crystal  symmetry  system  method  remark  result
clean GaN(10-10) surface  -  Si atom (in H7NSi3; bonded to 3 H and N) of reacted trisilylamine (split into H7NSi3 (on N) and 2 × H (on Ga)), 1.01 nm⁻² coverage  HSE06 ΔSCF on r²SCAN+rVV10 geometries  not checked against measurements; other products may be lower  Si 2p3/2 XPS chemical shift vs. the Si atom bonded to 3 H and N in the free SiH3(NSi2H6) molecule -0.62 eV
gaseous PtBr2(CO)  -  name: dibromo(carbonyl)platinum  G0W0@ωB97X-D3(BJ)//ωB97X-D3(BJ)  not checked against measurements  electron binding energy of occupied level 1, numbered downward from the highest with degenerate levels taken together 9.5 eV; electron binding energy of occupied level 2, numbered downward from the highest with degenerate levels taken together 9.9 eV; electron binding energy of occupied level 3, numbered downward from the highest with degenerate levels taken together 10.9 eV; electron binding energy of occupied level 4, numbered downward from the highest with degenerate levels taken together 11.0 eV; electron binding energy of occupied level 5, numbered downward from the highest with degenerate levels taken together 11.2 eV; electron binding energy of occupied level 6, numbered downward from the highest with degenerate levels taken together 11.3 eV
wurtzite AlN  P63mc  Os on Al's site, net spin 2 μB at charge -1 and 3 μB at charge -2  DFT (r2SCAN)  one vibration describes it poorly; such values missed their lab check  Huang–Rhys factor S for relaxation in charge state -1 from the geometry of charge state -2 59; effective mode energy in charge state -1, one-dimensional -1/-2 configuration coordinate 12 meV; Huang–Rhys factor S for relaxation in charge state -2 from the geometry of charge state -1 72; effective mode energy in charge state -2, one-dimensional -1/-2 configuration coordinate 16 meV
CH2OH* dissociation into CH2* and OH* on Ir(100)  -  -  r²SCAN+rVV10//rev-vdW-DF2  not checked against measurements  reaction energy at infinite separation of the adsorbed species -0.72 eV
P in place of one Si atom 0.4 Å below the Sc-terminated ScSi(010) surface  -  axes c < a < b  BEEF-vdW on rescaled rev-vdW-DF2 geometries  the same calculation in rev-vdW-DF2 missed its lab check on pure metals; reference state: run without spin, though it may be magnetic  energy change on moving the impurity to this site from an equivalent site 5.4 Å below the surface 0.08 eV
IGZO  P2/m, no. 10  manganese dopant on a gallium site, Ga and Zn ordered in rows, charge -1, spin 5/2, about Cs symmetry, nucleus: In with 6 O at 2.17 to 2.23 Å, 3.66 Å from the atom with the most spin  r²SCAN on HSE06 geometries  the isotropic part lacks core polarization  Fermi contact hyperfine parameter a of ¹¹⁵In 12.5 MHz; b(¹¹⁵In) (A∥ = a + 2b) 0.43 MHz
hydroxylated wurtzite ZnO(10-10), with 3.0 terminal OH, 3.0 bridging OH and 3.0 H2O per nm²  -  F atom (in F5W; bonded to W; accepting an H bond from O; one of 4 alike) of the adsorbed product of the step O-H* + WF6 → O-WF5* + HF, coverage 0.75 per nm²  r²SCAN ΔSCF on r²SCAN+rVV10 geometries  its lab check passed, but had no case like this; the product may have lower forms; less sure, as electrons probably drifted into a level that the hole pulls down  F 1s core-level binding energy (CLBE, from the surface's pre-adsorption vacuum level, aligned to one measured peak) 690.71 eV
tetragonal lead titanium oxide  P4mm, no. 99  nickel dopant on a titanium site  hybrid DFT (HSE06)  this method missed its lab check on levels  ZPL of the conduction-band-to-defect transition (initial charge state -1) 2.74 eV; structural relaxation energy after a defect of charge -1 captures an electron 0.97 eV; mean phonon energy ħω for electron capture at q = -1 54 meV; lower-bound estimate of the Huang–Rhys parameter S for electron trapping in charge state -1 17.9; classical NMP barrier (e⁻ capture, initial charge state -1) 0.81 eV; PL peak position for radiative electron capture by the -1 charge state 1.77 eV
Pca2_1 Hf0.5Zr0.5O2(111) ferroelectric capacitor with Pt(111) electrodes under short-circuit boundary conditions  -  6 cation planes thick, ordered alloy, fcc Pt strained to fit the film, abrupt single-domain model, polarization counted from cubic fluorite, with Al in place of all the outermost cations and 1/2 O removed for each outermost cation at its top interface, polarized toward the top interface  r²SCAN+rVV10  the same calculation in HSE06 missed its lab check; an electrode reconstructed  electron Schottky barrier height with polarization pointing away from the interface 2.44 eV; Φn (P pointing toward the interface) 2.90 eV; EF − EV at the interface that the polarisation points away from 2.17 eV; p-type Schottky barrier with polarisation pointing towards the interface 1.71 eV
one Ca atom on suspended single-layer 1T-HfS2 with a closest-spaced pair of V_S, one per face  -  -  HSE06+rVV10 on r²SCAN+rVV10 geometries  not checked against measurements  through-sheet diffusion barrier from where the atom lands 2.24 eV
amorphous In-Ga-O with In:Ga = 2:1  -  In atom (bonded to 6 O; 3.32 Å from the defect) at an O vacancy holding one H (charge -1; as H on metal; the missing O was bonded to 2 In and 2 Ga; nearest metals In at 1.9 Å, Ga at 2.1 Å, In at 2.2 Å, Ga at 2.3 Å and Ga at 3.4 Å)  HSE06 on r²SCAN geometries  such values missed their lab check, which had only other elements; a learned potential made the glass; it may ionize in a larger cell; metals trap two of the electrons, and in HSE06 such forms are almost never as stable as charge +1; includes a lasting rearrangement of the glass  C_Q (e²qQ/h) of ¹¹⁵In -163 MHz
polar Pca2₁ phase of ZrO2 with 6.25 cat.% Lu and compensating vacancies on 1.56% of O sites  -  (111) film, +2% biaxial strain, one Zr30Lu2O63 SQS  HSE06 on r²SCAN+rVV10 geometries  not checked against measurements  computed bandgap energy (counting any defect levels) 4.9 eV